| Formula | Symmetry | System | Functional | Remark | Result |
|---|---|---|---|---|---|
| double perovskite strontium aluminum tantalate | - | silver dopant on an aluminum site (Ag$_{\mathrm{Al}}$), 1 in 4 | r2SCAN | - | substitution energy 10.26 eV |
| Ti$_5$In | No. 189 | neutral indium vacancy (V$_{\mathrm{In}}$), 36-atom cell, In-rich | PET-OMAD-S (machine-learned potential) | - | formation energy 2.93 eV |
| ordered In$_{0.5}$Al$_{0.5}$P$_{0.5}$Sb$_{0.5}$ | No. 11 | neutral indium-on-aluminum antisite defect (In$_{\mathrm{Al}}$), 32-atom cell, from the pure elements | PBEsol | - | formation energy 0.75 eV |
| BeCdSe$_2$ | No. 33 | iodine dopant on a selenium site (I$_{\mathrm{Se}}$) (site 1 of 2), 1 in 16 | HSE06 | doubtful: a missing or small moment may come from starting with too little spin, or none | theoretical widest gap near the Fermi level 2.501 eV; theoretical gap between filled and empty levels 0.000 eV |
| FeCoHfSi$_2$ | No. 119 | gold dopant on a cobalt site (Au$_{\mathrm{Co}}$), 1 in 5 | PBEsol | - | substitution energy 1.66 eV |
| antiperovskite Ca$_3$SnO | No. 221 | bromine dopant on an oxygen site (Br$_{\mathrm{O}}$), 1 in 8 | r2SCAN | - | lattice constant a 4.895 Å; mean distance from the doped site to its 6 nearest neighbours 2.702 Å; change in volume per atom 4.857 % |
| Sr$_2$CaWN$_4$ | No. 31 | - | HSE06 | - | theoretical widest gap near the Fermi level 3.122 eV; theoretical gap between filled and empty levels 3.122 eV |
| PbS2 | Pnnm | (001) surface, 10.9 Å film | HSE06 | - | theoretical band gap 0.91 eV |
| BeCu2SiSe4 | I-42m | As substituting for Se, 5% As | PBEsol | doubtful: the moment doesn't fit the electron count, so bands are partly filled on this k-mesh | net spin moment of the cell 0.637 μB; largest spin moment on one atom 0.080 μB |
| MnIr$_2$Al$_3$(110) surface | No. 123 | 8.3 Å film | r2SCAN | - | net magnetic moment 0.63 μB/atom |
| AgSn$_2$Sb$_3$ | No. 9 | - | PBEsol | - | lattice constant a 7.873 Å; lattice constant b 13.72 Å; lattice constant c 7.888 Å |
| BaV$_2$CoO$_8$(10-10) surface | No. 147 | 13.4 Å film | LDA | - | net magnetic moment 0.08 μB/atom |
| tantalum monoboride | No. 63 | - | LAK | - | density of states within about 0.4 eV of the Fermi level 0.194 states/eV per atom |
| CdHg$_2$S$_3$(100) surface | No. 119 | 6.2 Å film | r2SCAN | - | electron affinity 4.48 eV |
| GdAgSi | P-62m | (10-10) surface, 12.1 Å film | PBEsol | - | work function 2.89 eV |
| Ba$_2$Pd$_3$AgIn$_4$ | No. 21 | neutral barium vacancy (V$_{\mathrm{Ba}}$), 30-atom cell, from the pure elements | r2SCAN+SOC | doubtful: it includes the strain energy of another functional's geometry | formation energy 3.08 eV |
| VIr2 | I41/amd | (101) surface, 3.7 Å film | vdW-DF2 | - | net magnetic moment 0.00 μB/atom |
| scheelite-type barium molybdate | - | antimony dopant on a molybdenum site (Sb$_{\mathrm{Mo}}$), 1 in 8 | TASK | - | net spin moment of the cell 1.023 μB; largest spin moment on one atom 0.179 μB |
| TiNbRu$_3$Al(010) surface | No. 38 | 4.3 Å film | rMS-RPBEl | - | density of states within about 0.2 eV of the Fermi level 0.660 states/eV per atom |
| Ti$_2$NbRh$_3$(110) surface | No. 123 | 6.2 Å film | optB88-vdW | - | density of states within about 0.2 eV of the Fermi level 0.904 states/eV per atom |
| HfSn$_4$SSe$_9$ | No. 8 | two-dimensional structure, 1 layer | EV93 | doubtful | ionization energy 5.57 eV |
| distrontium cuprate | No. 71 | carbon dopant on an oxygen site (C$_{\mathrm{O}}$) (next to 1 Cu), 1 in 15 | LDA | - | density of states within about 0.4 eV of the Fermi level 0.270 states/eV per atom |
| BeHg$_3$S$_4$(100) surface | No. 121 | 14.0 Å film | r2SCAN | - | surface energy 0.54 J/m2 |
| TaNiSi | R-3m | - | r2SCAN | - | density of states within about 0.4 eV of the Fermi level 0.504 states/eV per atom |
| PtPdAgGa | No. 99 | neutral silver-on-platinum antisite defect (Ag$_{\mathrm{Pt}}$), 32-atom cell | MS-PBEl | - | density of states within about 0.4 eV of the Fermi level 0.272 states/eV per atom |
| Ti$_2$NbMo$_5$ | No. 139 | neutral molybdenum-on-niobium antisite defect (Mo$_{\mathrm{Nb}}$), 32-atom cell | HSE06 | - | density of states within about 0.4 eV of the Fermi level 0.847 states/eV per atom |
| Rb$_2$KTlBr$_4$ | No. 10 | tellurium dopant on a bromine site (Te$_{\mathrm{Br}}$) (next to 2 K, 3 Rb and 1 Tl), 1 in 16 | HSE06 | - | theoretical widest gap near the Fermi level 2.511 eV; theoretical gap between filled and empty levels 1.218 eV; net spin moment of the cell 1 μB; largest spin moment on one atom 0.487 μB |
| SrCaGe | No. 129 | - | MACE-MPA-0 (machine-learned potential) | - | shear modulus (Hill average) 22.20 GPa; Young's modulus (Hill average) 55.70 GPa; elastic constant C11 68.57 GPa; elastic constant C12 16.26 GPa; elastic constant C13 27.53 GPa; elastic constant C33 60.77 GPa |
| Ti2Mo2Ru | I4/mmm | Zr substituting for Ti, 1 in 10 | r2SCAN+D3(BJ)-ATM | - | density of states within about 0.4 eV of the Fermi level 0.515 states/eV per atom |
| GdCuS$_2$ | No. 14 | - | PBEsol | - | largest spin moment on one atom 6.912 μB |
| Mn$_4$PdNi$_5$ | No. 47 | - | BEEF-vdW | - | density of states within about 0.4 eV of the Fermi level 0.839 states/eV per atom; spin polarisation near the Fermi level -25.99 %; largest spin moment on one atom 3.591 μB |
| BaSrCa$_2$Bi$_2$S | No. 42 | - | PBEsol | - | volume 34.2 Å³/atom |